Q: What does LDA give for a (101) slab of ZrBi (space group P4/nmm, #129) (13.4 Å film)?
A: The work function is 3.75 eV.

Task: estimate the BEEF-vdW result for a (010) slab of Pt5Al (space group Cmmm, #65) (11.7 Å film).
Answer: calculated band gap 0.00 eV

Q: What does AM05 give for I substituting for Te in HgZnSTe (space group P63mc) (1 in 8)?
A: The calculated gap between filled and empty levels is 0.000 eV.

Q: What does mTASK give for a film with its surfaces parallel to the (110) planes of BeGeN2 (about 7 Å thick (on the ordered crystal's own axes), with Cd for the outermost Be)?
A: The electron affinity is 2.29 eV.

Q: What does HISS+SOC give for SrPd2Sb (space group Pnma, #62)?
A: The calculated band gap is 0.00 eV.

Task: estimate the LDA result for Ti7Rh (space group Immm).
Answer: density of states within about 0.2 eV of the Fermi level 1.422 states/eV per atom

Q: What does HSE06 give for Ag4SiSe4 (space group Cm)?
A: The calculated widest gap near the Fermi level is 0.987 eV and the calculated gap between filled and empty levels is 0.987 eV.

Task: estimate the HSE03 result for Fe4PdNi5 (space group Pmmm, #47).
Answer: density of states within about 0.2 eV of the Fermi level 0.364 states/eV per atom, spin polarisation near the Fermi level -42.52 % and largest spin moment on one atom 3.348 μB

Task: estimate the PET-OMAD-S+D3(BJ) (machine-learned potential) result for BeZn2S3 (space group Imm2, #44).
Answer: lowest optical phonon at the zone centre (negative if imaginary) 89.88 cm⁻¹

Q: What does EV93 give for a two-dimensional (2D) nanosheet of o-silicon diphosphide (space group Pnma, #62) (1 layer)?
A: The mean electron mass is 0.27 m_e.

Q: What does r2SCAN+SOC give for As substituting for Sn (site 2 of 3) in Ca2RhIr3Sn4 (space group C222) (1 in 12) (remark: doubtful: it includes the strain energy of another functional's geometry)?
A: The substitution energy is -0.13 eV.

Q: What does PBEsol give for ZrTi6Si4 (space group R-3m, #166)?
A: The calculated band gap is 0.00 eV.

Q: What does PET-OMat-S (machine-learned potential) give for Cd2Zn4SSe5 (space group Cm, #8)?
A: The bulk modulus is 52 GPa.

Q: What does r2SCAN give for FePt2Ni (space group P4/mmm)?
A: The density of states within about 0.4 eV of the Fermi level is 0.638 states/eV per atom, the spin polarisation near the Fermi level is -57.33 % and the largest spin moment on one atom is 3.498 μB.

Q: What does PBEsol give for a neutral phosphorus-site vacancy (3-fold site) in BaAgInP2 (space group C2/m, #12) (30-atom cell)?
A: The calculated gap between filled and empty levels is 0.000 eV.

Q: What does r2SCAN give for a neutral carbon-site vacancy (site 4 of 4) in ordered Ta0.625Nb0.375C (space group P4/mmm, #123) (32-atom cell)?
A: The mean outward shift of the defect site's first shell of neighbours is 0.071 Å and the largest shift of a host atom is 0.072 Å.

Task: estimate the MACE-MPA-0 (machine-learned potential) result for Hf3Ir2RhAl3 (space group P-62m, #189).
Answer: shear modulus (Hill average) 50.75 GPa, Young's modulus (Hill average) 138.5 GPa, elastic constant C11 262.3 GPa, elastic constant C12 140.0 GPa, elastic constant C13 162.4 GPa and elastic constant C33 161.2 GPa

Task: estimate the HSE06 result for Rb2KCu3As2 (space group R-3m).
Answer: calculated widest gap near the Fermi level 2.083 eV and calculated gap between filled and empty levels 2.083 eV

Q: What does HSE06 give for a lanthanum dopant on a magnesium site in MgCd3Zn2O6 (space group Pm, #6) (1 in 4)?
A: The substitution energy is -1.86 eV.

Task: estimate the LDA result for a neutral chromium antisite on the gallium site in CrGaAl2 (space group I4/mmm, #139) (32-atom cell, from the pure elements) (remark: doubtful: it includes the strain energy of another functional's geometry).
Answer: defect formation energy 1.02 eV

Task: estimate the r2SCAN+SOC result for TaPtS2Se2 (space group P3m1).
Answer: density of states within about 0.4 eV of the Fermi level 0.295 states/eV per atom

Q: What does r2SCAN give for CuBSTe (space group I212121, #24)?
A: The volume is 17.6 Å³/atom.

Q: What does WC give for an yttrium dopant on a lanthanum site in LaRu2AlO6 (space group Pmn21, #31) (1 in 4)?
A: The density of states within about 0.4 eV of the Fermi level is 0.611 states/eV per atom.

Q: What does HSE06 give for a (010) slab of lanthanum indium oxide (LaInO3) (space group P21/m, #11) (8.2 Å film)?
A: The calculated band gap is 3.98 eV.

Task: estimate the PBEsol+SOC result for the (110) surface of UNi2In (space group Fm-3m) (4.5 Å film).
Answer: density of states within about 0.2 eV of the Fermi level 2.132 states/eV per atom, largest spin moment on one atom 1.712 μB and largest orbital moment on one atom, in size 2.505 μB

Task: estimate the PBEsol result for Zr3Pt3ZnAl2 (space group Amm2) (remark: without LO-TO splitting).
Answer: top optical phonon 329 cm-1

Q: What does rVV10 give for a sheet of AuInTe2 (space group Pccm) (1 layer)?
A: The energy of formation is -0.03 eV/atom.

Task: estimate the r2SCAN result for a strontium dopant on a barium site in Ba2IrPt3Ge4 (space group P-4m2, #115) (1 in 8).
Answer: substitution energy -0.24 eV

Q: What does HISS give for a (11-20) slab of Sr2NiCu (space group R3m, #160) (8.3 Å film)?
A: The density of states within about 0.2 eV of the Fermi level is 0.531 states/eV per atom.

Q: What does SevenNet-0 (machine-learned potential) give for MgLa2HfO6 (space group P21/c)?
A: The bulk modulus is 138 GPa.

Q: What does PBEsol give for a silicon dopant on a tin site in Cu3Au-type Pd3Sn (1 in 8)?
A: The substitution energy is 0.48 eV.

Task: estimate the PBEsol result for the (100) surface of Fr2MoOCl5 (space group I4mm) (14.5 Å film).
Answer: largest spin moment on one atom 0.442 μB